## amorphous InGaZnO4, O atom (bonded to 3 In; 2.73 Å from the defect) at interstitial H (charge +1; as a hydroxyl; nearest metals Ga at 2.3 Å, In at 2.7 Å, In at 2.8 Å, Ga at 2.8 Å and In at 3.0 Å)
r2SCAN results
remark: not checked against measurements; a learned potential made the glass; without the cell's charged background, about 0.2 eV higher per unit of positive charge; with the core hole its sign may differ
initial-state chemical shift of the O 1s binding energy from its mean in the defect-free film: 0.03 eV
ΔEB(O 1s, initial state) with respect to the same site in the defect-free cell: 0.24 eV